First-principles data

We ran DFT-r2SCAN on ScTaN2 (P63/mmc) and found that its smallest cell that fits diamond(001) within 2% is 114 Å² and its strain at the best simple match to diamond(001) is 17.7 %. We ran DFT-r2SCAN on ZrNiGe (Pnma) and found that its smallest cell that fits diamond(001) within 2% is 152 Å² and its strain at the best simple match to diamond(001) is 8.2 %. We ran DFT-r2SCAN on TiP (P63/mmc) and found that its smallest cell that fits diamond(001) within 2% is 114 Å². When ZrOsGe (P-62m) is calculated with DFT-r2SCAN, the smallest cell that fits diamond(001) within 2% is 133 Å² and the strain at the best simple match to diamond(001) is 6.6 %.